TaPd2Zn in P4/mmm, (110) surface, 6.0 Å film
functional: r2SCAN+SOC
DOS within ~0.2 eV of EF: 0.604 states/eV per atom

NaSr2InBr6 in R3, neutral Br vacancy (site 1 of 2), 30-atom cell, from the pure elements
functional: PET-OMat-S+D3(BJ) (machine-learned potential)
formation energy E_f: 3.93 eV

NiTi in I4/mmm, tetragonal
functional: PBEsol+DMFT
maximum long-time d-shell magnetic moment in the paramagnetic phase: 0.707 μB
largest instantaneous d-shell magnetic moment: 1.744 μB
effective mass enhancement: 1.399

(100) TiRh₅Zn₂ surface in I4/mmm, tetragonal, film 7.8 angstroms in thickness
functional: HSE06 hybrid DFT
remark: doubtful: it includes the strain energy of another functional's geometry
surface energy per unit area: 2.20 J/m²